{"compound": "Zr3W3Al2C4", "space_group": "P3m1", "system": "neutral W-on-Zr antisite (site 3 of 3), 48-atom cell, from the pure elements", "method": "DFT (r2SCAN)", "E_form [eV]": 2.87}
{"compound": "NiAu2Sn4", "space_group": "#12", "system": "(001) surface, d_slab = 17.3 Å", "method": "N12", "work function φ [eV]": 4.13}
{"compound": "Co6Ni3Cu", "space_group": "#38", "system": "neutral Co vacancy (next to 7 Co, 1 Cu and 4 Ni), 30 atoms per supercell, pure elements as reference", "method": "SevenNet-0 (machine-learned potential)", "E_form [eV]": 1.19}
{"compound": "FeIr2Pd", "space_group": "R3m", "method": "PBEsol+DMFT", "calculated energy band gap [eV]": 0.00}
{"compound": "FrCsH2O2", "space_group": "Cm", "method": "DFT-PBEsol", "Hill-averaged shear modulus GH [GPa]": 11.01, "Hill Young's modulus EH [GPa]": 28.54, "alloy formation enthalpy from the Cmc21 parent compounds FrHO and CsHO [meV atom⁻¹]": 1.200, "νH": 0.296, "longitudinal sound velocity vl (polycrystalline) [km/s]": 2.526, "transverse sound velocity vt of the polycrystalline aggregate [km/s]": 1.360}
{"compound": "Nb2V2C3", "space_group": "#12", "system": "(001) surface, d_slab = 14.9 Å", "method": "hybrid DFT (HSE06)", "remark": "doubtful: it includes the strain energy of another functional's geometry", "surface energy σ [J m⁻²]": 2.41}
{"compound": "NiCu3Al2", "space_group": "#156", "method": "DFT (r2SCAN)", "density of states N(E) averaged over approximately EF ± 0.4 eV [states/eV per atom]": 0.490}
{"compound": "Mg2PtAg3O6", "system": "(010)-oriented slab, film thickness ca. 14 Å, Miller–Bravais indices {11-20} in the hexagonal parent, Ca substitution at the outermost Mg positions", "method": "DFT-PBEsol", "density of states N(E) averaged over approximately EF ± 0.2 eV [states/eV per atom]": 0.568}
{"compound": "Li3AlGa2O6", "space_group": "#8", "system": "(010) surface, d_slab = 4.6 Å", "method": "r2SCAN+D3(BJ)", "surface energy σ [J m⁻²]": 1.18}
{"compound": "ordered In0.25Ga0.75Sb", "space_group": "#6", "system": "neutral Ga vacancy (site 2 of 3), 32 atoms per supercell, pure elements as reference", "method": "DFT (r2SCAN)", "E_form [eV]": 2.47}
{"compound": "LiInRh4O8", "space_group": "#216", "system": "neutral F at an interstitial site, 28 atoms per supercell, pure elements as reference", "method": "SevenNet-0 (machine-learned potential)", "E_form [eV]": -1.36}
{"compound": "Mo2NiAl5", "space_group": "#123", "method": "DFT (LDA)", "density of states N(E) averaged over approximately EF ± 0.4 eV [states/eV per atom]": 0.672}
{"compound": "SrCrNiP2", "space_group": "#119", "method": "DFT-PBEsol", "unit-cell parameter a [Å]": 3.792, "lattice constant c [Å]": 11.58, "volumetric mass density [g/cm³]": 5.191, "mean distance to the closest neighbouring atom [Å]": 2.426, "closest atom–atom distance [Å]": 2.237}
{"compound": "Ba8Rh3Ag", "space_group": "#166", "system": "neutral Ba vacancy (next to 1 Ag and 2 Rh), cell size N_atoms = 24", "method": "optB88-vdW", "density of states N(E) averaged over approximately EF ± 0.4 eV [states/eV per atom]": 0.686}
{"compound": "Co5NiCu", "space_group": "#160", "system": "(11-20) surface, d_slab = 4.9 Å", "method": "PET-OMat-S (machine-learned potential)", "surface energy σ [J m⁻²]": 2.33}
{"compound": "Cd5STeSe3", "space_group": "#8", "method": "MACE-MPA-0 (machine-learned potential)", "maximum zone-centre phonon frequency ω_max of the modelled cell [cm-1]": 196.3}
{"compound": "Au3Ag2In4", "space_group": "P3m1", "system": "neutral In-on-Au antisite (next to 4 Ag and 4 In), 36-atom cell, from the pure elements", "method": "DFT (r2SCAN)", "E_form [eV]": 0.44}
{"compound": "InGa5Al2P8", "space_group": "#6", "system": "neutral In antisite on the Ga site (site 4 of 5), 32 atoms per supercell, pure elements as reference", "method": "hybrid DFT (HSE06)", "remark": "doubtful: it includes the strain energy of another functional's geometry", "E_form [eV]": 0.58}
{"compound": "PdNi2Al3", "space_group": "P4/mmm", "system": "(101) surface, 13.8 Å film", "method": "DFT (r2SCAN)", "surface energy σ [J m⁻²]": 2.14}
{"compound": "K2MnH6", "space_group": "#225", "method": "DFT (LDA)", "largest local magnetic moment (spin contribution) [Bohr magnetons]": 2.999}
{"compound": "ScCoH3", "space_group": "Cmcm", "method": "DFT (LDA)", "remark": "doubtful: the average over energy may be far from the value at the Fermi level itself, and can even change the other way", "density of states N(E) averaged over approximately EF ± 0.4 eV [states/eV per atom]": 0.281}
{"compound": "zirconium disulphide (ZrS2)", "space_group": "#166", "system": "2D form, 3 ML", "method": "rVV10", "EA [eV]": 5.59}
{"compound": "NaBa3Ru2O9", "space_group": "#164", "system": "neutral C at an interstitial site, 30 atoms per supercell, pure elements as reference", "method": "rMS-RPBEl", "remark": "doubtful: it includes the strain energy of another functional's geometry", "E_form [eV]": 1.55}
{"compound": "rock-salt zirconium(IV) carbide", "space_group": "#225", "system": "Na on the Zr site, sublattice concentration 1/16", "method": "r2SCAN+SOC", "substitution energy E_sub [eV]": 7.13}
{"compound": "YPd7", "space_group": "#225", "system": "La on the Y site, sublattice concentration 1/4", "method": "DFT (r2SCAN)", "density of states N(E) averaged over approximately EF ± 0.4 eV [states/eV per atom]": 1.024}
{"compound": "FeAl6", "space_group": "#63", "method": "MS-B86bl", "density of states N(E) averaged over approximately EF ± 0.4 eV [states/eV per atom]": 0.326}
{"compound": "SrLa4", "space_group": "I4/mmm", "method": "DFT (r2SCAN)", "heat of formation [eV atom⁻¹]": 0.05}
{"compound": "Nb2N3", "space_group": "Pnma", "method": "HISS", "density of states N(E) averaged over approximately EF ± 0.4 eV [states/eV per atom]": 0.166}
{"compound": "AuAgSb", "space_group": "#216", "system": "(110) surface, d_slab = 9.1 Å", "method": "PET-MAD-S 1.6 (machine-learned potential)", "surface energy σ [J m⁻²]": 0.52}
{"compound": "TiIrGe", "space_group": "#190", "system": "Zr on the Ti site, sublattice concentration 1/12", "method": "DFT (r2SCAN)", "density of states N(E) averaged over approximately EF ± 0.4 eV [states/eV per atom]": 0.369}
{"compound": "Mg2NiAg", "space_group": "#225", "method": "hybrid DFT (HSE06)", "density of states N(E) averaged over approximately EF ± 0.4 eV [states/eV per atom]": 0.327}
{"compound": "Ti2Mo3Si4", "space_group": "#14", "system": "(100) surface, d_slab = 12.3 Å", "method": "AM05", "density of states N(E) averaged over approximately EF ± 0.2 eV [states/eV per atom]": 0.733}